Simulation summary

Formula	Space group	System	Theory	Remark	Principal ²⁷Al hyperfine coupling of smallest magnitude [MHz]	Intermediate-magnitude principal value of the ²⁷Al hyperfine tensor [MHz]	²⁷Al principal hyperfine constant A$_{ii}$ (largest in magnitude) [MHz]
4H-SiC	P63mc	Al on Si's site next to a vacancy of C, 4H polytype, charge -2, spin 1/2, on the hexagonal site of Si and the quasi-cubic site of C, about Cs symmetry, nucleus: Al with 3 C at 2.05 to 2.11 Å and 1 Si at 2.64 Å, part of the defect, 2.74 Å from the atom with the most spin	HSE	the isotropic part lacks core polarization	-11.7	-22.8	-27.8
alpha-Al2O3	R-3c	N on O's site next to N on O's site, charge +1, spin 1/2, about C1 symmetry, nucleus: Al with 5 O at 1.84 to 1.99 Å and 1 N at 1.93 Å, 1.93 Å from the atom with the most spin	HSE	the isotropic part lacks core polarization	-10.4	-14.5	-15.1
aluminum nitride (AlN)	-	$\mathrm{B_{Al}}$ defect, charge +1, spin 1/2, about Cs symmetry, nucleus: Al with 4 N at 1.86 to 1.88 Å, 1.88 Å from the atom with the most spin, mean of 2 alike	HSE	the isotropic part lacks core polarization	-25.6	-29.0	-29.7
silicon (Si)	-	$\mathrm{Al_{Si}}$-$\mathrm{Ni_{i}}$ complex, charge 0, spin 1/2, about Cs symmetry, nucleus: Al with 1 Ni at 2.36 Å and 4 Si at 2.39 to 2.56 Å, part of the defect, 2.36 Å from the atom with the most spin	HSE	the isotropic part lacks core polarization	-7.05	-7.85	32.2
alpha-quartz SiO2	P3221	Al on Si's site next to a vacancy of O, charge 0, spin 1/2, about C1 symmetry, nucleus: Al with 3 O at 1.67 to 1.69 Å, part of the defect, 3.09 Å from the atom with the most spin	HSE	this charge is never the stable one; the isotropic part lacks core polarization	49.2	49.4	72.2